First-principles data

1. Y3Se2 (R-3m): PBEsol mean atomic volume 26 Å3/atom